{"formula": "anti-ThCr2Si2-type Gd2BiO2", "case": "+3% shear, axes [001] and [100]", "xc": "PBEsol", "density of states within about 0.2 eV of the Fermi level [states/eV per atom]": 0.140, "spin polarisation near the Fermi level [%]": -10.71, "largest spin moment on one atom [μB]": 6.829, "energy relative to the unstrained cell [meV/atom]": 1.470, "shear stress [GPa]": 0.777}
{"formula": "CeAu2Si2", "sg": "I4/mmm, no. 139", "case": "lattice parameters set to CeCu2Si2 values", "xc": "PBEsol", "density of states within about 0.2 eV of the Fermi level [states/eV per atom]": 1.216}
{"formula": "MgLa3N", "sg": "Pmmm", "xc": "PBEsol+D3(BJ)", "density of states within about 0.2 eV of the Fermi level [states/eV per atom]": 1.084}
{"formula": "CoFe", "sg": "Cmme", "case": "+2.25% shear strain between [010] and [100]", "xc": "PBEsol", "density of states within about 0.2 eV of the Fermi level [states/eV per atom]": 1.135, "mean Fermi velocity [10⁵ m/s]": 2.709, "spin polarisation near the Fermi level [%]": -58.25, "largest spin moment on one atom [μB]": 2.413, "energy relative to the unstrained cell [meV/atom]": 2.448, "shear stress [GPa]": 3.145, "measured": "unstrained CoFe (ordered CsCl type, Pm-3m): ordered moment = 3.05 μB (for Fe, approximate)"}